{"compound": "surface reaction SiBr_ads + H_ads → HBr_ads + Si_ads on Mo(321)", "method": "RPBE//rev-vdW-DF2", "remark": "not checked against measurements", "ΔE_r (each adsorbed species calculated separately) [eV]": 0.84}
{"compound": "SiC", "space_group": "P63mc", "system": "Hf on Si's site at the single Shockley stacking fault (3,1) on (0001), 4H polytype, Zhdanov numbers counted towards the Si face, charge 0, relative to its cubic site in the bulk", "method": "PBEsol on rescaled r²SCAN geometries (VASP)", "remark": "not checked against measurements", "site energy E_site in cubic (ABC) stacking at a distance of 0.9 Å from the central plane of the fault in the anion-face direction [eV]": 0.173, "site energy ΔE in a hexagonal (h) stacking environment, 1.6 Å from the centre of the planar defect towards the cation-terminated face [eV]": 0.172, "site energy ΔE in a hexagonal (h) stacking environment, 4.1 Å from the centre of the planar defect towards the cation-terminated face [eV]": 0.001}
{"compound": "amorphous In-Ga-Zn oxide (In:Ga:Zn = 2:2:1)", "system": "O atom (bonded to 1 Ga and 2 Zn; 2.78 Å from the defect) at interstitial H (charge +1; as a hydroxyl; nearest metals Zn at 2.4 Å, In at 2.6 Å, In at 2.7 Å, Zn at 2.8 Å and Ga at 2.9 Å)", "method": "r²SCAN", "remark": "such values missed their lab check; a learned potential made the glass; the sign means little, as η is near 1", "C_Q(¹⁷O) [MHz]": 4.28, "electric-field-gradient (EFG) asymmetry η": 0.95}
{"compound": "ZrO2 in the tetragonal P42/nmc structure with La replacing 12.5% of the cations, charge-balanced by vacancies on 3.12% of the O sites", "system": "stress-free, one quasi-random Zr28La4O62 cell", "method": "HSE", "remark": "the same calculation in r2SCAN+rVV10 missed its lab check; the tetragonal cell is distorted, and is tetragonal only on average", "mean static dielectric constant at fixed strain": 36.7, "minimum principal static dielectric constant (clamped, constant strain)": 26.0, "intermediate principal static dielectric constant (strain-clamped)": 34.3, "highest principal component of the static clamped-strain permittivity": 50.0}
{"compound": "amorphous In-Zn oxide (In:Zn = 1:3)", "system": "O atom (bonded to 1 In and 3 Zn at 1.88 to 2.21 Å), defect-free, quenched sample 3", "method": "r²SCAN with semicore states", "remark": "such values missed their lab check; a learned potential made the glass", "C_Q(¹⁷O) [MHz]": -2.81}
{"compound": "indium gallium zinc oxide InGaZnO4", "space_group": "P2/m", "system": "(Li_{Zn}–Zn_{Ga}) defect complex, with its cations ordered, in its lowest form at each charge", "method": "r²SCAN", "remark": "the supercell may bias an open shell's anisotropy; not checked against measurements", "biaxial strain coefficient of the formation energy ((001) plane, tensile strain positive) in charge state -1, Fermi energy at the valence-band maximum [meV/%]": -35, "dE^f/dε under [100] uniaxial tension, charge state -1, E_F = E_V [meV/%]": -4}
{"compound": "Ru(acac)2(CO)2/HCOOH thermal ALD process for Ru on Ru(10-15)", "system": "doses: 10 Pa for 2 s then 100 Pa for 10 s, with 5 s purges, acac: acetylacetonate", "method": "a mean-field microkinetic model on optB88-vdW//rev-vdW-DF2 (worse than guessing on published processes)", "remark": "this model missed its lab check; every site acts as a step edge in the model; the precursor already loosens a ligand as it lands; the model has no sink for the precursor's carbon, so any that stays limits growth", "T_min of the ALD window (scan range 50–400 °C) [°C]": 225}
{"compound": "tetragonal (P42/nmc) ZrO2 with In on 12.5% of the cation sites and Nb on 12.5% of the cation sites", "system": "stress-free, one quasi-random Zr24In4Nb4O64 cell", "method": "r²SCAN", "remark": "not checked against measurements", "direction-averaged optical permittivity": 5.09}
{"compound": "HfO2/SiO2 on strained Si0.75Ge0.25(001) lattice-matched in plane to Si", "system": "O atom (bonded to 1 Si at 1.61 Å and 1 Sb at 1.96 Å with an angle of 151°; bonded to the added Sb; 0.1 Å into the amorphous SiO2 from the Si0.75Ge0.25/SiO2 interface at the channel's lower face) at a Si dangling bond (backed by two Ge and one O) with Sb in place of the Si (charge 0; at the Si0.75Ge0.25/SiO2 interface at the channel's lower face) in a stack", "method": "PBEsol ΔSCF on HSE06 geometries", "remark": "atoms' shifts narrowly missed their lab check; one small model of the interface; the alloy is an ordered stand-in", "O 1s chemical shift relative to the same atom in the absence of the defect [eV]": -0.80, "O 1s chemical shift due to initial-state effects, relative to the same atom in the defect-free system [eV]": -0.36, "core-hole screening contribution to the O 1s shift with respect to the same atom in the absence of the defect [eV]": -0.44}
{"compound": "indium phosphide InP", "system": "K_{In}", "method": "r²SCAN+rVV10 with HSE06 band edges + a polaron self-interaction correction", "remark": "may be too deep; a charge may not be stable", "(1-/2-) defect level above the top of the valence band [eV]": 1.05, "(1-/2-) defect level below the bottom of the conduction band [eV]": 0.36}
{"compound": "Si", "system": "(Se_{Si}–V_{Si}) defect complex, charge +1, spin 1/2, about Cs symmetry, nucleus: Si with 4 Si at 2.35 to 2.36 Å, 3.83 Å from the atom with the most spin, mean of 2 alike", "method": "HSE", "spin-up minus spin-down electron count in the atom's Voronoi cell [electrons]": 0.037, "s-orbital spin population in the atom's PAW sphere [electrons]": 0.003, "p-orbital spin population in the atom's PAW sphere [electrons]": 0.014, "d-projected spin magnetization within the atom's PAW sphere [electrons]": 0.001}
{"compound": "t-HfO2 (112) slab in vacuum (P42/nmc, 8 cation layers)", "system": "indexed on a 3.6 × 3.6 × 5.2 Å cell, with 3 × (O added as a peroxide) on each face per 36 Å² cell", "method": "r²SCAN+rVV10", "remark": "not checked against measurements; it may have no barrier to the lower form; only metastable", "⟨q_Bader⟩ of cations in cation layer 1 (surface layer = 1, average of both faces) [e]": 2.62, "⟨q_Bader⟩ of cations in cation layer 2 (surface layer = 1, average of both faces) [e]": 2.64, "⟨q_Bader⟩ of cations in cation layer 3 (surface layer = 1, average of both faces) [e]": 2.69, "⟨q_Bader⟩ of cations in cation layer 4 (surface layer = 1, average of both faces) [e]": 2.67}
{"compound": "alpha-AlF3(11-20)", "system": "reaction Al(CH3)* + F* + Al(CH3)3(g) → Al(CH3)2* + AlF(CH3)2(g) at a top Al atom (originally bonded to 5 F), 1.39 nm² cell", "method": "rev-vdW-DF2//r²SCAN+rVV10", "remark": "not checked against measurements; a state may be metastable", "reaction energy of the ligand's uptake [eV]": 1.13}
{"compound": "molybdenum silicide MoSi2", "space_group": "I4/mmm", "system": "H atoms randomly occupying interstitial sites, 12.2 per 100 lattice sites", "method": "GGA-PBEsol", "Fermi-level DOS per atom [states/(eV atom)]": 0.24}
{"compound": "bare (0001) β-Si3N4", "system": "C atom (in C3H9Si; bonded to 3 H and Si; C-Si 1.86 Å) of the adsorbed product of the step SiMe3(NMe2) → SiMe3* + NMe2*, coverage 0.67 per nm²", "method": "r²SCAN ΔSCF on r²SCAN+rVV10 geometries", "remark": "its lab check passed, but had no case like this; the surface is metastable, as it has a lower form; the product may have lower forms", "C 1s XPS peak position on a binding-energy scale zeroed at the adsorbate-free surface's vacuum level and calibrated with one measured line [eV]": 289.20}
{"compound": "α-cristobalite SiO2(101) with 4.9 single silanols per nm²", "system": "reaction O-Si(nPr)Cl2* + H → O-SiCl2* + C3H8 (ligand's removal by a hydrogen atom; following O-H* + Si(nPr)Cl3 → O-Si(nPr)Cl2* + HCl; the grafted Si is bonded to one O of the surface), 1.63 nm² cell", "method": "transition-state theory on ωB97M-V//r²SCAN+rVV10", "remark": "not checked against measurements", "log10 of the gas-surface reaction rate in s⁻¹ per free site at a reactant gas pressure of 1 Torr and 100 °C": -13.2, "log10 of the gas-surface reaction rate in s⁻¹ per free site at a reactant gas pressure of 1 Torr and 200 °C": -9.3, "log10 of the gas-surface reaction rate in s⁻¹ per free site at a reactant gas pressure of 1 Torr and 300 °C": -6.7, "log10 of the gas-surface reaction rate in s⁻¹ per free site at a reactant gas pressure of 1 Torr and 400 °C": -4.9}